Simulation summary

When zirconium replacing niobium (site 3 of 4) in orthorhombic ordered NbAs₀.₂₅P₀.₇₅ (Pmm2, #25) (biaxial ε_∥ = -2% on (001) ≡ {001}_tet, 25% Zr) is calculated with GGA-PBEsol, the electronic DOS in a window of about ±0.4 eV centered on the Fermi energy is 0.520 states/eV per atom.